| compound | symmetry | system | method | result |
|---|---|---|---|---|
| TaRuCoAl | F-43m | Fe at the Co position (Fe_Co), 1 in 8 | PBEsol | a-axis length 6.021 Å; doped-site bond distance d_avg, averaged over the 8 nearest neighbours 2.601 Å; relative change in mean atomic volume -0.135 % |
| BaTiN2 | P4/nmm | vanadium at the Ti position, 1 in 8 | r²SCAN | a-axis length 3.980 Å; c lattice constant 8.012 Å; mean nearest-neighbor distance dNN of the dopant site 1.711 Å; relative change in mean atomic volume -0.609 % |
| KMnCl3 | I4/mcm | - | HSE06 | a-axis length 7.005 Å; c lattice constant 10.25 Å |
| TaPt3S4Se4 | P3m1 | - | r2SCAN+D3(BJ) | a-axis length 3.582 Å; c lattice constant 22.05 Å |